Computed values

Formula & Symmetry & System & Theory & Remark & Result \\
\hline
the gas-phase dissociative electron attachment e⁻ + StBu → tBu⁻ + S & - & parent molecule: tert-butanethiyl radical & PBE0-D3(BJ)//ωB97X-D3(BJ) & not checked against measurements & thermochemical threshold energy at 0 K 3.13 eV \\
RhLa$_{2}$Si$_{3}$ & P6/mmm & r2SCAN-relaxed structure & r2SCAN + Boltzmann transport with a constant mean free path & this method missed its lab check; the bands' parts of the mean Hall coefficient nearly cancel, so unequal scattering could change even its sign & ordinary weak-field Hall coefficient at 295 K (negative if electron-like) (field along a) -2.21 ×10⁻¹⁰ m³/C; ordinary weak-field Hall coefficient at 295 K (negative if electron-like) (field along c) 22.3 ×10⁻¹⁰ m³/C; ordinary weak-field Hall coefficient at 295 K (negative if electron-like) (averaged over directions) 5.96 ×10⁻¹⁰ m³/C \\
bare Rh(111) & - & C atom (bonded to 3 H and Si; one of 2 alike) of intact adsorbed SiMe2(NMe2)2, coverage 1.01 per nm² & r2SCAN on r2SCAN+rVV10 geometries & the hole is probably overscreened in this small cell & Bader charge of C (with the core hole, counting its charge) -1.45 e; adsorbate's gain of Bader electrons with the core hole (which overstates the charge transfer) 0.46 \\
Nb2N & P-31m & Cu on N's site, the lowest of the inequivalent sites & PBEsol on r2SCAN geometries & not checked against measurements & solution energy (against bulk Cu and N2) 6.38 eV \\